Computed values

| compound | space group | theory | remark | density of states within about 0.2 eV of the Fermi energy [states/eV per atom] |
|---|---|---|---|---|
| B2 IrAl | Pm-3m | MS2 | doubtful: the average over energy may be far from the value at the Fermi level itself, and can even change the other way | 0.281 |